DFT results

the reaction Ru(C6H6)(chd)* → Ru(cyclo[CH2CHCHCHCHCH])(C6H6)* + H* on Ru(10-15) precovered with 1.2 chd per nm² (1.69 nm² cell, chd: 1,3-cyclohexadiene) was studied in rev-vdW-DF2 (remark: this method missed its lab check on clean surfaces' barriers; DFT didn't follow the whole path; the clean surface's value is doubtful), where its energy of the transition state less that on the clean surface, both relative to the gas equals 0.75 eV.
the reaction Ir(EtCp)(cod)* → Ir(EtCp)* + cod* on Ir(111) precovered with 3.7 CO per nm² (1.61 nm² cell, cod: 1,5-cyclooctadiene) was studied in rev-vdW-DF2 (remark: this method missed its lab check on clean surfaces' barriers; the barrier may be too high, as the path starts above the reactants' lowest state; a lower path, on which other bonds change too, may exist; DFT didn't follow the whole path; it binds differently on the clean surface; the clean surface's value is doubtful), where its energy of the transition state less that on the clean surface, both relative to the gas equals 0.10 eV.
Within rev-vdW-DF2, the reaction Mo(CH2CHCH2)Cp(CO)2* → Mo(CH2CCH2)Cp(CO)2* + H* on Mo(321) precovered with 10.8 H per nm² (in-plane cell area 1.67 nm²) (remark: this method missed its lab check on clean surfaces' barriers; the barrier may be too low, as DFT didn't follow the whole path; the clean surface was searched harder than the layer) is found to have an energy of the transition state less that on the clean surface, both relative to the gas of 2.04 eV.
Within RPBE//rev-vdW-DF2, the reaction N2O* → N2* + O* on Rh(111) precovered with 2.5 Me-amd per nm² (1.57 nm² cell, Me-amd: N,N'-dimethylacetamidinate) (remark: the clean surface's cell may differ in width) is found to have an energy of the transition state less that on the clean surface, both relative to the gas of -0.10 eV.
SiH2I2(ads) → SiH2I(ads) + I(ads) on Mo3Si(110) (Si termination, F precoverage 14.8 nm⁻²) (in-plane cell area 1.35 nm²) was studied in RPBE//rev-vdW-DF2 (remark: the layer has a lower arrangement that the search missed; the surface itself rearranges; counts from the reactant's rearranged layer; the top may be too high, as its layer is in a higher form than the reactant's; may include a further rebuilding of the surface; only an estimate, as no saddle converged; it binds differently on the clean surface), where its energy of the transition state less that on the clean surface, both relative to the gas equals 4.76 eV.
SiH3Cl(ads) → SiH2Cl(ads) + H(ads) on NbSi2(10-12) (Si termination, Br precoverage 6.5 nm⁻²) (in-plane cell area 1.53 nm²) was studied in RPBE//rev-vdW-DF2 (remark: the surface itself rearranges; the layer rearranges into a higher form than its reference, and a lower one may exist; getting through the layer probably has a higher barrier; it binds differently on the clean surface), where its energy of the transition state less that on the clean surface, both relative to the gas equals 1.78 eV.